First-principles data

When RhCl on Cl-precovered Rh(111) (3.0 Cl/nm²) (A = 1.01 nm²) is calculated with r2SCAN+rVV10//rev-vdW-DF2 (remark: the same calculation in rev-vdW-DF2 missed its lab check on clean surfaces; the slab's lower magnetic state isn't used), the reaction energy of formation from solid rhodium, gaseous HCl and gaseous H$_{2}$ is 0.18 eV and the coverage-induced change in adsorption energy from the clean surface (positive if weaker) is 0.07 eV.

When the CH$_{3}$NHC adsorbate on Mo(110) is calculated with r2SCAN+rVV10//rev-vdW-DF2 (remark: the same calculation in rev-vdW-DF2 missed its lab check), the formation energy (gas-phase references: CH$_{4}$, NH$_{3}$, H$_{2}$) is 1.31 eV.

When the Ru(CH$_{2}$C(CH)CH$_{2}$) adsorbate on the Ru(10-15) slab is calculated with optB88-vdW//rev-vdW-DF2 (remark: the same calculation in rev-vdW-DF2 missed its lab check), the reaction energy of formation from solid ruthenium, gaseous CH$_{4}$ and gaseous H$_{2}$ is 2.86 eV.

When N on O's site in amorphous InGaZnO4 of low density (5.53 g/cm³) (at an O site originally bonded to Ga at 1.88 Å, Zn at 1.96 Å, Zn at 2.03 Å, Zn at 2.12 Å, Fermi level at the conduction band minimum, against ½N2 and ½O2) is calculated with HISS (remark: a learned potential made the glass; not checked against measurements, and a related check on crystals missed; a single hole may be bound too weakly; one site in one model; includes a lasting rearrangement of the glass), the energy required to form the defect in charge state 0 is 4.72 eV.

When N_O in amorphous In-Ga-Zn-O (In:Ga:Zn = 2:1:3) (mean of 3 sites, defect anion surrounded by 3 In and 1 Zn, Fermi energy at the conduction band edge, with respect to 1/2 N$_{2}$ and 1/2 O$_{2}$) is calculated with HSE06 hybrid DFT (remark: a learned potential made the glass; not checked against measurements, and a related check on crystals missed), the energy required to form the defect in charge state -1 is 4.38 eV.

We ran r2SCAN meta-GGA on an interstitial C defect in the near-interface region of a SiO$_{2}$/4H-SiC(11-20) stack (0.9 Å into the amorphous SiO2 from interface 1, bonded to 1 C + 1 O at charge +2, bonded to 1 O at charge -2, Fermi level at the VBM of 4H-SiC, against graphite) (remark: one site in one model; includes a wider rearrangement of the stack; not checked against measurements) and found that its formation energy of the +1 charge state is 1.39 eV.

We ran RPBE//rev-vdW-DF2 on COOH on the Al-terminated (001) surface of θ-phase CuAl$_{2}$ (remark: the same calculation in rev-vdW-DF2 missed its lab check) and found that its formation energy (gas-phase references: H$_{2}$O, CH$_{4}$, H$_{2}$) is 1.77 eV.

We ran optB88-vdW//rev-vdW-DF2 on the CCHO adsorbate on Ir(111) (remark: the same calculation in rev-vdW-DF2 missed its lab check) and found that its formation energy (gas-phase references: CH$_{4}$, H$_{2}$O, H$_{2}$) is 2.60 eV.

We ran HSE06 hybrid DFT on interstitial H near the interface of amorphous Al2O3 on amorphous InGaZn4O7 (1.1 Å into the amorphous Al2O3 from interface 1, bonded to 1 O at charge +1, bonded to 1 Ga + 1 Zn at charge -1, Fermi level at the VBM of amorphous InGaZn4O7, against H2 molecules) (remark: one site in one model; not checked against measurements) and found that its formation energy of the +1 charge state is -3.12 eV.

When substitutional N on the O site in amorphous In-Ga-O (In:Ga = 1:2) (O site, original bond lengths 1.83 Å (Ga), 2.06 Å (In), 2.15 Å (In), Fermi energy at the CBM, relative to ½N$_{2}$ and ½O$_{2}$) is calculated with HISS (remark: a learned potential made the glass; not checked against measurements, and a related check on crystals missed; one site in one model), the energy required to form the defect in charge state +1 is 5.53 eV and the energy required to form the defect in charge state -1 is 2.76 eV.

When SiOC(CH$_{3}$)(CHC(CH$_{3}$)(O)) adsorbed at the Si-terminated (111) face of CoSi$_{2}$ is calculated with optB88-vdW//rev-vdW-DF2 (remark: the same calculation in rev-vdW-DF2 missed its lab check), the formation energy (gas-phase reference states: CH$_{4}$, H$_{2}$O, SiH$_{4}$, H$_{2}$) is 3.86 eV.

When Hf(HCl)(NH$_{2}$)Cl$_{2}$(ads) on HfN(100) with Hf/N termination is calculated with optB88-vdW//rev-vdW-DF2 (remark: the same calculation in rev-vdW-DF2 missed its lab check; the program warned about an electronic state), the formation energy relative to Hf(s), HCl(g), NH$_{3}$(g) and H$_{2}$(g) is -6.63 eV.

We ran optB88-vdW//rev-vdW-DF2 on Ti(NH$_{3}$)Br(ads) on TiN(100) with N/Ti termination (remark: the same calculation in rev-vdW-DF2 missed its lab check) and found that its formation energy relative to Ti(s), HBr(g), NH$_{3}$(g) and H$_{2}$(g) is -2.08 eV.

When F on O's site in amorphous In-Ga-Zn oxide (In:Ga:Zn = 1:1:2) (at an O site originally bonded to Ga at 1.84 Å, Ga at 1.88 Å, Zn at 1.97 Å, Fermi level at the conduction band minimum, against ½F2 and ½O2) is calculated with DD-PBE0 (remark: a learned potential made the glass; not checked against measurements; one site in one model; includes a lasting rearrangement of the glass), the energy required to form the defect in charge state +1 is -0.25 eV.

We ran r2SCAN+rVV10//rev-vdW-DF2 on CN adsorbed on the N-terminated (10-11) surface of ε-TaN (remark: the same calculation in rev-vdW-DF2 missed its lab check) and found that its formation energy (gas-phase references: CH$_{4}$, NH$_{3}$, H$_{2}$) is 1.01 eV.

When CH3CH2CH adsorbed on Si-terminated ZrSi2(021) (axes c < a < b) is calculated with r2SCAN+rVV10//rev-vdW-DF2 (remark: the same calculation in rev-vdW-DF2 missed its lab check), the formation energy (reference species: CH$_{4}$(g), H$_{2}$(g)) is 1.91 eV.